ZrSiC2 in P3m1, #156, -0.8% biaxial strain parallel to (0001)
functional: LDA
hole effective mass mh* harmonically averaged over directions: 1.047 m_e

ordered In0.75Ga0.25Se0.75S0.25 in P3m1, #156, -2% biaxial strain parallel to (0001)
functional: rVV10
hole effective mass mh* harmonically averaged over directions: 0.141 m_e
strain energy per atom: 5.751 meV/atom
half-trace of the in-plane stress tensor (compression negative): -1.692 GPa

Ba2CaWO6 in I4/m, #87, ε_biax = -4.5% in the (110) plane, all other strains zero
functional: LDA
remark: doubtful
hole effective mass mh* harmonically averaged over directions: 2.884 m_e

MgCd2S3 in P6_3mc, #186
functional: LDA
hole effective mass mh* harmonically averaged over directions: 0.390 m_e

In2PCl in P-6m2
functional: rev-vdW-DF2
hole effective mass mh* harmonically averaged over directions: 1.329 m_e

ordered Ta0.5Nb0.5N in Pc, #7
functional: PBEsol
remark: doubtful
hole effective mass mh* harmonically averaged over directions: 0.785 m_e

PbTi2GeO6 in P4mm
functional: rev-vdW-DF2
hole effective mass mh* harmonically averaged over directions: 0.603 m_e

K3NaS2O8 in P-3m1, at 7.5 GPa
functional: GLLB-SC
remark: doubtful
hole effective mass mh* harmonically averaged over directions: 4.400 m_e

HfSiC2 in R3m, #160
functional: PBE+SOC
hole effective mass mh* harmonically averaged over directions: 1.270 m_e

KBiO2 in R-3m, #166
functional: r2SCAN
hole effective mass mh* harmonically averaged over directions: 2.321 m_e

ordered Al0.5Ga0.5P0.75As0.25 in Pm, #6, uniaxial strain ∥ [100]: +1.6%, transverse dimensions constant
functional: PBE
hole effective mass mh* harmonically averaged over directions: 0.278 m_e
strain energy per atom: 2.792 meV/atom
longitudinal stress in uniaxial tension (+) or compression (−): 2.512 GPa

YLiOSe in P3m1, #156
functional: PBE
hole effective mass mh* harmonically averaged over directions: 0.605 m_e
modulus of rigidity (Hill average): 18.78 GPa
Young's modulus E in the Hill approximation: 51.94 GPa
elastic tensor component C11: 114.1 GPa
elastic tensor component C12: 77.68 GPa

ZnMgFeH6 in F-43m
functional: mBJ
remark: doubtful
hole effective mass mh* harmonically averaged over directions: 8.359 m_e

ordered Ga0.8Al0.2P in R3m, #160, -2.25% biaxial strain parallel to (0001)
functional: LDA
hole effective mass mh* harmonically averaged over directions: 0.245 m_e
strain energy per atom: 13.59 meV/atom
half-trace of the in-plane stress tensor (compression negative): -4.940 GPa

SnZnS2 in P-6m2, at 0.5 GPa
functional: rev-vdW-DF2
hole effective mass mh* harmonically averaged over directions: 1.186 m_e

ordered W0.75Mo0.25S2 in Imm2, #44, ε_biax = +2% in the (010) plane, all other strains zero
functional: r2SCAN
hole effective mass mh* harmonically averaged over directions: 0.587 m_e